* Ni5ZnSe (space group P4/mmm, #123): LDA formation energy -0.09 eV per atom
* Ir5Co3 (space group P4/mmm, #123): HISS (remark: doubtful: the cell isn't fully relaxed) density of states within about 0.2 eV of the Fermi level 0.478 states/eV per atom, spin polarisation near the Fermi level -27.58 %, largest spin moment on one atom 2.505 μB
* ZrTaNbRu3 (space group P4mm): r²SCAN formation energy -0.43 eV per atom
* In2Al2SbAs3 (space group P-4m2): PBEsol elastic Debye temperature 270.9 K
* HfV3CN3 (space group Amm2, #38): PBEsol formation energy -1.15 eV per atom
* Pb2TeCl2 (space group R-3m, #166): vdW-DF3-opt2 volume 31.9 Å³ per atom
* WAlO4 (space group Cmmm), +1% biaxial strain in the (001) plane: HSE06 (remark: without LO-TO splitting) highest zone-center phonon 880 cm⁻¹
* Ti3Se2S4 (space group C2/m), at 2 GPa: BEEF-vdW calculated band gap 0.00 eV
* ordered CaSn0.5Ge0.5Te2 (space group P2/m, #10): r²SCAN (remark: without LO-TO splitting) highest zone-center phonon 193 cm⁻¹
* Ti3MoN4 (space group P-6m2, #187): PBEsol lowest optical phonon at the zone centre (negative if imaginary) 231.6 cm⁻¹, resistivity from phonons at 300 K (in the basal plane) 41.30 μΩ cm, resistivity from phonons at 300 K (along c) 41.44 μΩ cm, electron-phonon coupling constant λ 0.451, electrons' mean free path at 300 K 3.757 nm
* Ba2CN2BrI (space group Cm): PBE0 calculated smallest direct gap 5.865 eV
* Cd3SnTe4 (space group I-42m), on the lattice of Zn3SnTe4: HSE06 calculated smallest direct gap 1.676 eV
* Hf2Pt3Al (space group R-3m, #166): PBEsol resistivity times mean free path, ρλ (in the basal plane) 14.85 10⁻¹⁶ Ω m², resistivity times mean free path, ρλ (along c) 11.65 10⁻¹⁶ Ω m², Poisson's ratio (Hill average) 0.324, longitudinal speed of sound in a polycrystal 4.489 km/s, transverse speed of sound in a polycrystal 2.290 km/s, elastic Debye temperature 299.7 K
* K2Na2GeO4 (space group C2/m, #12): SCAN electron effective mass 0.36 electron masses
* In3Al2Sb5 (space group Imm2): r²SCAN (remark: without LO-TO splitting) highest zone-center phonon 305 cm⁻¹
* HfNbCAl (space group P63mc, #186): MS2 (remark: doubtful: it includes the strain energy of another functional's geometry) formation energy -0.66 eV per atom